DFT results

magnesium oxide (MgO), Al-for-Mg substitution, charge +1, atom: Mg with 6 O at 2.09 to 2.26 Å, 4.2 Å from the defect | PBEsol ΔSCF on r2SCAN geometries (remark: such values missed their lab check, which had only other elements; the frozen core may make Mg's shifts 10 to 20% too large) | ΔBE(Mg 2p) vs. defect-free bulk: 0.48 eV